{"formula": "electron-induced cleavage of a free BH(OH2) molecule into neutral BH, the H2O⁺ fragment ion and 2 outgoing electrons", "xc": "CCSD(T)//ωB97X-D3(BJ)", "remark": "not checked against measurements; a structure keeps a stray imaginary mode; the neutral has a lower form", "thermochemical threshold at 0 K [eV]": 12.75}
{"formula": "polar Pca2₁ ZrO2 containing Sm on 6.25% of cation sites together with compensating O-site vacancies on 1.56% of O sites", "case": "zero stress, one Zr30Sm2O63 special quasirandom structure (SQS)", "xc": "r2SCAN+rVV10", "remark": "not checked against measurements", "a [angstrom]": 5.291, "lattice constant b [angstrom]": 5.082, "c-axis length [angstrom]": 5.118}
{"formula": "amorphous Ta2N with one added Mg atom", "case": "geometry-optimized from the largest cavities, site average", "xc": "PBEsol on r2SCAN geometries", "remark": "the same calculation in r2SCAN missed its lab check; a learned potential made the glass; the glass settled further at some sites; single hops understate the barrier to diffusion", "single-hop diffusion barrier, easiest hop [eV]": 2.11, "formation energy of the saddle-point configuration of the lowest-barrier hop, with μ_Mg = E(bulk Mg) [eV]": 2.67}
{"formula": "amorphous phase of InGaZnO4 (3 K/ps quench)", "case": "O atom (neighbours Ga at 1.95 Å (which has 4 O), Zn at 1.98 Å (4 O), Ga at 2.06 Å (5 O), Zn at 2.11 Å (4 O); H at 2.26 Å; 2.26 Å from the defect) at interstitial H (charge 0; as H on metal; nearest metals Zn at 1.8 Å, Ga at 2.1 Å, Ga at 2.4 Å, Ga at 2.6 Å and Ga at 3.3 Å)", "xc": "HSE06 on r2SCAN geometries", "remark": "a learned potential made the glass; the structure isn't a minimum in HSE06; this form is never the stable one in HSE06", "¹⁷O Fermi contact term [MHz]": -46.0, "¹⁷O hyperfine coupling Axx (smallest-magnitude principal value) [MHz]": -21.0, "intermediate-magnitude principal component of the oxygen-17 hyperfine interaction [MHz]": -21.0, "largest-magnitude principal value of the ¹⁷O hyperfine tensor [MHz]": -96.0}
{"formula": "bare TiN(100) versus amorphous SiO2 with 4.1 OH per nm²", "case": "initial uptake of bis(cyclopentadienyl)dihydridomolybdenum after the inhibitor acetylacetone (enol) (100 Pa; a full layer wherever it stays), precursor gas at 10 Pa", "xc": "transition-state theory on optB88-vdW//r2SCAN+rVV10 (no better than guessing on published processes)", "remark": "r2SCAN+rVV10 missed its lab check on sticking probabilities; first steps on ideal surfaces, not a film's selectivity; one patch of a glass that a learned potential made; the slab has a lower form; this approach missed its lab check on selectivity; uptake on SiO2 may be too high; uptake on TiN(100) may be too low", "orders of magnitude in uptake-rate ratio, TiN(100) over SiO2, at 350 °C": -39.1}
{"formula": "p(2×1)-O/Mo(110) (0.5 ML, threefold hollow)", "case": "surface Mo atom (bonded to 2 O and 10 Mo, and to C of the adsorbate; 1.1 Å below the adsorbate-free surface's top heavy atom; one of 2 alike) beside intact adsorbed tricarbonyl(2,3-dimethylbutadiene)ruthenium, θ = 0.89 nm⁻²", "xc": "r2SCAN ΔSCF on r2SCAN+rVV10 geometries", "remark": "its lab check passed, but had no case like this; at best metastable, as a reacted form is lower", "Fermi-referenced Mo 3d5/2 XPS binding energy calibrated to a single measured peak [eV]": 228.16, "ΔBE(Mo 3d5/2) vs. the substrate peak [eV]": 0.26, "initial-state contribution to the substrate-referenced molybdenum 3d5/2 binding-energy shift [eV]": 0.29, "final-state component of the Mo 3d5/2 CLS (referenced to the substrate line) [eV]": -0.03}
{"formula": "RhSi", "sg": "No. 198", "case": "freestanding 0.54 nm thick membrane with (111) surface orientation, made, 8 atomic layers thick, inequivalent surfaces, Rh termination on top, cleaved 0.81 Å above the next Si plane", "xc": "PBEsol + non-self-consistent spin-orbit coupling on rescaled r2SCAN geometries", "g(EF), electronic density of states per atom at the Fermi level [states/(eV atom)]": 0.748}
{"formula": "amorphous gallium-zinc oxide (1:1 Ga:Zn)", "case": "11 O atoms (those within 4 Å of the defect) at interstitial H (charge -1; as H on metal; nearest metals Zn at 1.7 Å, Zn at 1.9 Å, Zn at 2.3 Å, Zn at 2.8 Å and Zn at 3.0 Å)", "xc": "r2SCAN", "remark": "not checked against measurements; a learned potential made the glass; usually not the lowest form at this charge; includes a lasting rearrangement of the glass; without the cell's charged background, about 0.2 eV higher per unit of positive charge", "average initial-state O 1s core-level binding energy shift relative to the same atoms in the defect-free structure [eV]": -0.02}
{"formula": "surface reaction cyclo[CH2CH2CHCHCH](ads) → CpH(ads) + H(ads) on Ru(10-11)", "xc": "harmonic transition-state theory on r2SCAN+rVV10//rev-vdW-DF2", "remark": "the same calculation in rev-vdW-DF2 missed its lab check on barriers", "log10 of the forward rate constant in s⁻¹ at 200 °C": 12.6, "log10 of the forward rate constant in s⁻¹ at 300 °C": 12.8, "log10 of the forward rate constant in s⁻¹ at 400 °C": 12.9, "log10 kb (s⁻¹ per site, unit coverages) at 300 °C": 5.2}
{"formula": "fluorinated rutile SnO2(110), with 4.7 terminal F and 4.7 bridging F per nm², after adsorbing 1.6 HF per nm²", "case": "1.29 nm² cell", "xc": "r2SCAN+rVV10", "remark": "sensitive to the slab's thickness", "no. of broken back bonds (whole cell)": 0.0}
{"formula": "an isolated pair of neutral Se and Hf atoms", "case": "lowest electronic state found", "xc": "scalar-relativistic r2SCAN", "energy of the second-lowest electron configuration found relative to the lowest at r = 1.4 Å [eV]": 0.02, "energy of the second-lowest electron configuration found relative to the lowest at r = 1.5 Å [eV]": 0.27, "energy of the second-lowest electron configuration found relative to the lowest at r = 1.6 Å [eV]": 0.41, "energy of the second-lowest electron configuration found relative to the lowest at r = 1.8 Å [eV]": 0.49, "energy of the second-lowest electron configuration found relative to the lowest at r = 2 Å [eV]": 0.45, "energy of the second-lowest electron configuration found relative to the lowest at r = 2.2 Å [eV]": 0.37}
{"formula": "NH2/NH-terminated amorphous Si3N4 (4.3 NH2/nm², 4.3 NH/nm²)", "case": "reaction triazole → C2H2N3* + H* (by N-H scission, opening one of the surface's Si-N bonds; triazole = 1,2,4-triazole), cell footprint 1.16 nm², gas pressure set to 10 Pa", "xc": "transition-state theory on r2SCAN+rVV10", "remark": "this method missed its lab check on sticking probabilities; a lower path may exist; an unconfirmed saddle; its edge-sharing tetrahedra may be unusually reactive; one patch of a glass that a learned potential made; the slab has a lower form; with estimated vibrations", "Arrhenius activation energy at 250 °C, relative to the adsorbed state [eV]": 0.88, "log10(A / s⁻¹) for the reaction from the adsorbed state at 250 °C": 12.4, "base-10 logarithm of the unimolecular rate constant from the adsorbed state in s⁻¹ at 250 °C": 3.9, "base-10 logarithm of the reverse rate coefficient in s⁻¹ at 250 °C": 5.7, "log₁₀ of the forward reaction rate per surface site (s⁻¹) at 250 °C, back reaction ignored": 0.7}
{"formula": "Cl-decorated Si dangling-bond defect (two Si-Si back bonds, one Si-O back bond) close to the Si(001)-HfO2 interface", "case": "at a depth of 0.5 Å in Si, measured from interface 1 between its upper (001) face and HfO2", "xc": "HISS", "remark": "one site in one model; the site was built around H, so may be tight; a lower structure may be missing; the passivant also bonds to other atoms; not checked against measurements", "Cl binding energy at fixed charge state q = 0 (free-atom reference, positive = bound) [eV]": 3.87, "Cl binding energy with respect to the isolated atom, Fermi energy at the valence-band edge of Si (positive if binding is favourable) [eV]": 3.44, "energy required to remove Cl as a free atom with EF at the center of the Si bandgap [eV]": 3.87, "Cl binding energy with respect to the isolated atom, Fermi energy at the conduction-band edge of Si (positive if binding is favourable) [eV]": 3.82}
{"formula": "LaF3(0001) surface", "case": "reaction LaH2* + F* + H2(g) → LaH3* + HF(g) at a top La atom (originally bonded to 9 F), 1.33 nm² slab cell", "xc": "ωB97M-V//r2SCAN+rVV10", "remark": "not checked against measurements", "reaction energy for uptake of the ligand [eV]": 2.34}
{"formula": "(2×1)-reconstructed Si(100) surface with each dimer atom capped by a single Cl", "case": "etch step (*Si)2(*SiCl)SiCl + H2O(g) → (*Si)2(*SiCl)Si(OH) + HCl(g) (H2O replacing Cl), A_cell = 1.18 nm²", "xc": "RPBE//r2SCAN+rVV10", "remark": "r2SCAN+rVV10 missed its lab check on barriers", "activation energy from the adsorbed state [eV]": 0.94, "ΔE‡ measured from the separated reactants [eV]": 1.25, "E(TS) − E(adsorbed products) [eV]": 0.39, "overall barrier height (greatest energy of any state above any preceding one, desorption steps included) [eV]": 1.25}
{"formula": "interstitial O in amorphous In-Zn oxide (In:Zn = 2:1)", "case": "at a site where it rests at charge 0 as a peroxide ion, with O bonded to Zn at 1.96 Å, In at 2.20 Å, In at 2.56 Å, and O bonded to Zn at 2.03 Å, In at 2.23 Å", "xc": "HSE06 (relaxed in HSE06)", "remark": "a learned potential made the glass; not checked against measurements, and a related check on crystals missed; one site in one model; the glass itself moved as HSE06 relaxed it", "(0/-1) CTL below the CBM [eV]": 0.23, "(-1/-2) CTL below the CBM [eV]": 0.63, "(0/-2) CTL above the VBM [eV]": 1.52, "(0/-1) CTL above the VBM [eV]": 1.72, "(-1/-2) CTL above the VBM [eV]": 1.31}
{"formula": "amorphous In-Ga-Zn oxide (In:Ga:Zn = 1:3:2)", "case": "O atom (bonded to 3 In and 1 Zn; 3.16 Å from the defect) at an O vacancy (charge 0; the missing O was bonded to 1 In, 1 Ga and 1 Zn; nearest metals Ga at 1.4 Å, Zn at 1.6 Å, In at 2.4 Å, Ga at 3.1 Å and In at 3.4 Å)", "xc": "HSE06 on r2SCAN geometries", "remark": "such values missed their lab check; a learned potential made the glass", "nuclear quadrupole coupling constant C_Q of ¹⁷O [MHz]": 2.87}
{"formula": "zircon-type HfSiO4", "case": "Cu_Hf defect, minimum-energy configuration at every charge state", "xc": "r2SCAN", "remark": "not checked against measurements", "relaxation volume (charge state -3, electron reservoir at the VBM) [Å³]": 9.3, "relaxation volume in charge state -3 with the Fermi level at the conduction band minimum [Å³]": -2.7, "dΔE_f/dε for (001) in-plane biaxial strain (positive in tension), q = -3, εF = 0 at the VBM [meV/%]": -112, "strain sensitivity of the charged-state formation energy at the VBM, q = -3, uniaxial tensile stress along [100], signed per unit tensile strain [meV/%]": -53}
{"formula": "gas-phase dissociation MoMeCl5 → MoCl5 + CH3", "xc": "PBE0-D3(BJ)//ωB97X-D3(BJ)", "remark": "not checked against measurements", "dissociation energy at 0 K [eV]": 0.40}
{"formula": "planar-constrained hexagonal h-AlN with 16.7% of the cations replaced by Sc", "case": "Al40Sc8N48 SQS supercell, one configuration, coherent with wurtzite (0001) at 0% biaxial strain", "xc": "LDA", "remark": "not checked against measurements", "a [angstrom]": 3.163, "c-axis length [angstrom]": 4.381}
{"formula": "extra hydrogen atom in an interstitial position near the Al2O3/SiC(0001) boundary (4H polytype)", "case": "3.7 Å into the amorphous Al2O3 from interface 1, the Si face, (0001), of 4H-SiC against Al2O3, bonded to 1 O at charge +1, bonded to 2 Al at charge -1", "xc": "HSE06", "remark": "one site in one model; its depth differs with its charge; this method missed its lab check", "U_eff (q = 0) [eV]": -3.61}
{"formula": "neutral complex [Hg(C2O4)(H2O)3] in water", "case": "distorted square pyramidal, singlet, ligand bound by 2 carboxyl O; ligand, in any protonation state: oxalate", "xc": "B3LYP-D4/C-PCM with no outer waters", "highest ν_harm [cm^-1]": 3821}
{"formula": "aqueous etch step in which water breaks the Si-O bond of the Zr-silicate cluster Si(OH)3-OZr(OH)3 with the aid of H3PO4", "case": "associative pathway, 3 additional explicit waters, etchant concentration 1 mol/L", "xc": "ωB97M-V/SMD//B3LYP-D4", "remark": "this method missed its lab check; in ωB97M-V/SMD it lies below a neighboring minimum, so is no barrier from that side; includes the metal's uptake of water; the metal may hold too few waters; forms with a further bridge, which can be much lower, were left out", "Gibbs free energy of the second transition state (H transfer) relative to the separated reactants at 25 °C [kJ mol⁻¹]": 5.7}
{"formula": "CHF3 on an isolated h-BN monolayer (no support)", "case": "molecular adsorption, coverage 0.74 nm⁻²", "xc": "RPBE-D3//r2SCAN+rVV10", "remark": "not checked against measurements", "adsorption energy, negative when adsorption is favourable [eV]": -0.15}